Simulation summary

Mn$_2$ZnO$_6$ (space group P$\bar{3}$1m, no. 162), neutral manganese-site vacancy ($\mathrm{V_{Mn}}$), supercell size: 27 atoms, reference: pure elements by AM05 (remark: doubtful: it includes the strain energy of another functional's geometry) → formation energy E$_f$ 7.38 eV
SrPdF$_6$ (space group R$\bar{3}$, no. 148), neutral strontium-site vacancy ($\mathrm{V_{Sr}}$), supercell size: 32 atoms, reference: pure elements by r2SCAN+D3(BJ)-ATM (remark: doubtful: it includes the strain energy of another functional's geometry) → formation energy E$_f$ 13.90 eV
GeSi6C6Sn (space group Cm), neutral C vacancy (site 4 of 6), 28-atom cell, from the pure elements by DFT-r2SCAN → formation energy E$_f$ 4.19 eV
Y$_3$Ni$_8$Ag (space group Cm, no. 8), neutral yttrium-site vacancy ($\mathrm{V_{Y}}$) (next to 1 Ag, 12 Ni and 3 Y), supercell size: 36 atoms, reference: pure elements by BEEF-vdW (remark: doubtful: it includes the strain energy of another functional's geometry) → formation energy E$_f$ 1.97 eV
Cd$_4$Zn$_4$S$_5$Te$_3$ (space group P3m1, no. 156), neutral zinc antisite on the tellurium site ($\mathrm{Zn_{Te}}$) (next to 3 Cd and 1 Zn), supercell size: 48 atoms, reference: pure elements by PET-OMAD-S+D3(BJ) (machine-learned potential) → formation energy E$_f$ 1.56 eV
InAl$_3$P$_3$As (space group R3m, no. 160), neutral indium-site vacancy ($\mathrm{V_{In}}$), supercell size: 32 atoms, reference: pure elements by DFT-PBEsol (remark: doubtful) → formation energy E$_f$ 3.76 eV
PbSnSe$_2$ (space group P$\bar{1}$, no. 2), neutral lead-site vacancy ($\mathrm{V_{Pb}}$) (site 1 of 2), supercell size: 24 atoms, reference: pure elements by PET-OMAD-S (machine-learned potential) → formation energy E$_f$ 1.11 eV
Ga5AlN6 (space group Pm), neutral O interstitial, 24-atom cell, from the pure elements by PBEsol+D3(BJ) (remark: doubtful: it includes the strain energy of another functional's geometry) → formation energy E$_f$ 1.29 eV
K$_2$Sb$_2$SeTe$_3$ (space group P1, no. 1), neutral selenium antisite on the tellurium site ($\mathrm{Se_{Te}}$) (site 2 of 3), supercell size: 32 atoms, reference: pure elements by DFT-PBEsol → formation energy E$_f$ -0.45 eV
HfVS$_2$Se$_2$, neutral sulfur-site vacancy ($\mathrm{v_{S}}$) (next to 1 Hf and 2 V) in a sheet, supercell size: 36 atoms, reference: pure elements by DFT-PBEsol → formation energy E$_f$ 1.37 eV
YIrPtSi2 (space group P4/nmm), neutral Si vacancy (5-fold site), 40-atom cell, from the pure elements by r2SCAN+SOC (remark: doubtful: it includes the strain energy of another functional's geometry) → formation energy E$_f$ 4.01 eV
Sn4Ge4SeTe7 (space group P1), neutral Se-on-Te antisite (site 3 of 7), 32-atom cell, from the pure elements by PET-MAD-S 1.6 (machine-learned potential) → formation energy E$_f$ -0.16 eV
TaIrRh (space group P6$_3$/mmc, no. 194), neutral iridium-site vacancy ($\mathrm{V_{Ir}}$), supercell size: 36 atoms, reference: pure elements by DFT-r2SCAN → formation energy E$_f$ 2.53 eV
CsCuZrSe3 (space group Cmcm), neutral Zr-on-Cu antisite, 36-atom cell, from the pure elements by r2SCAN+SOC (remark: doubtful: it includes the strain energy of another functional's geometry) → formation energy E$_f$ -0.22 eV
Ca$_2$PbI$_6$ (space group P$\bar{3}$1m, no. 162), neutral lead antisite on the calcium site ($\mathrm{Pb_{Ca}}$), supercell size: 27 atoms, reference: pure elements by rVV10 → formation energy E$_f$ 3.02 eV
Y3Sc4N7 (space group R-3m), neutral Sc vacancy (site 2 of 2), 42-atom cell, from the pure elements by DFT-r2SCAN → formation energy E$_f$ 10.10 eV
CuTe$_2$Se$_2$ (space group P$\bar{1}$, no. 2), neutral selenium antisite on the tellurium site ($\mathrm{Se_{Te}}$), supercell size: 30 atoms, reference: pure elements by DFT-HSE06 (remark: doubtful: it includes the strain energy of another functional's geometry) → formation energy E$_f$ -0.03 eV
Ti$_4$Nb$_3$ (space group P2$_1$/m, no. 11), neutral niobium-site vacancy ($\mathrm{V_{Nb}}$) (site 2 of 3), Nb-rich environment, 28 atoms per supercell by DFT-r2SCAN → formation energy E$_f$ 2.00 eV
SrAg$_2$GaGe (space group I4mm, no. 107), neutral silver-site vacancy ($\mathrm{V_{Ag}}$), supercell size: 25 atoms, reference: pure elements by PET-MAD-S 1.6 (machine-learned potential) → formation energy E$_f$ 1.00 eV
La$_3$AgAl$_3$Ge$_2$ (space group P31m, no. 157), neutral germanium antisite on the aluminum site ($\mathrm{Ge_{Al}}$), supercell size: 27 atoms, reference: pure elements by DFT-r2SCAN → formation energy E$_f$ -0.11 eV
Pd$_3$Zn$_2$O$_8$ (space group C2/m, no. 12), neutral zinc antisite on the palladium site ($\mathrm{Zn_{Pd}}$) (site 1 of 2), supercell size: 26 atoms, reference: pure elements by mBEEF (remark: doubtful: it includes the strain energy of another functional's geometry) → formation energy E$_f$ 0.47 eV
Ga$_6$Al$_2$NP$_7$ (space group Pm, no. 6), neutral gallium-site vacancy ($\mathrm{V_{Ga}}$) (site 6 of 6), supercell size: 32 atoms, reference: pure elements by DFT (LDA) (remark: doubtful: it includes the strain energy of another functional's geometry) → formation energy E$_f$ 4.54 eV
Zr$_3$Ru$_2$Si$_4$ (space group C2/m, no. 12), neutral hydrogen at an interstitial site ($\mathrm{H_{i}}$), supercell size: 27 atoms, reference: pure elements by DFT-PBEsol → formation energy E$_f$ -0.02 eV
Hf4CuGa (space group P4/mcc), neutral Hf vacancy, 24-atom cell, from the pure elements by rev-vdW-DF2 (remark: doubtful: it includes the strain energy of another functional's geometry) → formation energy E$_f$ 2.82 eV